Computed values

compound	symmetry	case	method	remark	defect formation energy [eV]
Ag2 Br2 I1 Na1	P3m1	Ag_i^{0}, 24-atom supercell, elemental reference states	PBEsol	-	1.7
Al5P3Sb2	R3m	neutral Sb vacancy (site 1 of 2), 40-atom cell, from the pure elements	MACE-MPA-0 (machine-learned potential)	-	2.1
ordered In0.25Ga0.75Se	P3m1	V_Ga^{0} (site 1 of 3), (0001) biaxial strain ε = -1%, 32-atom cell, relative to the pure elements	PET-OMat-S+D3(BJ) (machine-learned potential)	-	2.3
Al2 Ru1	I4/mmm	Al_Ru^{0}, 27-atom supercell, Al-rich conditions	rev-vdW-DF2	doubtful: it includes the strain energy of another functional's geometry	0.6
In4Se3S	P3m1	neutral Se-on-S antisite, 32-atom cell, from the pure elements	r2SCAN+D3(BJ)	-	0.1
Ge1 Si9 Sn2	P31m	V_Si^{0} (next to 1 Ge, 1 Si and 2 Sn), 36-atom supercell, elemental reference states	AM05	doubtful: it includes the strain energy of another functional's geometry	1.5
CaF2-type PtAl2	-	V_Al^{0}, 48-atom supercell, Al-rich conditions	MACE-MPA-0 (machine-learned potential)	-	2.2
Al1 As2 Fe1 O6	R3m	O_i^{0}, 40-atom supercell, elemental reference states	PBEsol	-	0.0
Si6C5Ge	Pmm2	neutral C vacancy (site 3 of 3), 48-atom cell, from the pure elements	r2SCAN	-	4.1
ordered In0.25Ga0.75Sb0.75As0.25	Amm2	Cu_i^{0}, 32-atom supercell, elemental reference states	LDA	doubtful: it includes the strain energy of another functional's geometry	1.1
Sn3Ge5	Amm2	neutral Cu interstitial, 32-atom cell, Ge-rich	PBEsol	doubtful: it includes the strain energy of another functional's geometry	1.1
Al1 Ga2 P3	P3m1	V_Ga^{0} (site 2 of 2), 24-atom supercell, elemental reference states	SevenNet-l3i5 (machine-learned potential)	-	3.3
ordered AlP0.5As0.5	R3m	V_As^{0}, 28-atom supercell, elemental reference states	PET-OMat-S (machine-learned potential)	-	3.4
ordered Hf0.5Zr0.5SiO4	I-4	V_Si^{0} (site 2 of 2), 24-atom supercell, elemental reference states	MACE-MPA-0 (machine-learned potential)	-	13.2
CuAu-ordered Ga0.5Al0.5As	-	V_As^{0}, 64-atom supercell, elemental reference states	PET-OMat-S (machine-learned potential)	-	3.3
AgCoAl	I4mm	neutral Al vacancy, 27-atom cell, from the pure elements	PET-OMat-S (machine-learned potential)	-	2.2
Co1 Ni1 Si4	R-3m	Ni_i^{0}, 24-atom supercell, elemental reference states	PBE	doubtful: it includes the strain energy of another functional's geometry	0.8
WMoN2	Pmm2	neutral Mo vacancy (site 1 of 2), 32-atom cell, from the pure elements	PBE	doubtful: it includes the strain energy of another functional's geometry	-1.1
FeCoPd	I4mm	neutral Pd vacancy, 27-atom cell, from the pure elements	MACE-MPA-0 (machine-learned potential)	doubtful: it relaxed to a cell whose proportions differ from the given one's by over 8%	1.7
ordered Hg0.4Zn0.6S	P1	H_i^{0}, 30-atom supercell, elemental reference states	MACE-MPA-0 (machine-learned potential)	-	0.8
ordered GeS0.5Te0.5	Cm	S_Ge^{0} (next to 2 S and 1 Te), 36-atom supercell, elemental reference states	PBE	doubtful	0.9
Ni2 Pd1 Pt1	Pmmm	V_Pt^{0}, 32-atom supercell, elemental reference states	SevenNet-0 (machine-learned potential)	-	1.9
ordered Ta0.25Nb0.75SSe	P3m1	S_i^{0}, 36-atom supercell, elemental reference states	r2SCAN+D3(BJ)	-	1.7
Ga2 N1 P1	P3m1	V_N^{0} (site 1 of 2), 32-atom supercell, elemental reference states	PET-OMat-S (machine-learned potential)	-	2.2
ordered Hf0.75Zr0.25O2	P-42m	V_O^{0} (next to 2 Hf), 24-atom supercell, elemental reference states	PBE	-	6.1
SnS2	-	neutral Sn-on-S antisite in a sheet, 36-atom cell, Sn-rich	PBE	-	0.8
BaPtAs	P213	neutral Pt vacancy, 24-atom cell, from the pure elements	PBE	doubtful: it includes the strain energy of another functional's geometry	1.2
Al1 N1 Ti2	Cmcm	V_Ti^{0}, biaxially strained by -0.5% in the (10-10) plane (ordered-cell indices), supercell of 32 atoms, chemical potentials of the pure elements	PBEsol	-	3.8
As2 K4 Zn1	R-3m	V_K^{0} (10-fold site), 28-atom supercell, elemental reference states	PBEsol	-	1.8
Zn3SeTe2	Cmc21	neutral Te vacancy (site 2 of 2), 24-atom cell, from the pure elements	PBE	-	2.8
Fe1 I1 P1	Pmn21	V_P^{0}, 24-atom supercell, elemental reference states	optB88-vdW	doubtful: it includes the strain energy of another functional's geometry	2.5
Cd3 S4 Se2 Zn3	P3m1	V_Se^{0} (next to 3 Cd and 1 Zn), 36-atom supercell, elemental reference states	MACE-MPA-0 (machine-learned potential)	-	2.0